DFT results

interstitial O in a-InGaZnO₄ cooled at a rate of 3 K ps⁻¹ (at a site where it rests at charge 0 as a peroxide ion, with O bonded to Ga at 2.04 Å, Zn at 2.13 Å, In at 2.27 Å, and O bonded to In at 2.16 Å, In at 2.20 Å) was studied in HISS (remark: a learned potential made the glass; not checked against measurements, and a related check on crystals missed; one site in one model; includes a lasting rearrangement of the glass), where its transition level below conduction band (0/-2) equals 1.14 eV and its transition level above valence band (0/-2) equals 2.26 eV.